First-principles data

trigonal ZnMg2STe2 (P3m1), (11-20)-oriented surface, slab thickness = 4.3 Å by GGA-PBE → surface energy 0.14 J/m²
monoclinic Ti2SiGe (C2/m), neutral Ti vacancy, 28-atom supercell by GGA-PBEsol → density of states within about 0.4 eV of the Fermi level 0.669 states/eV per atom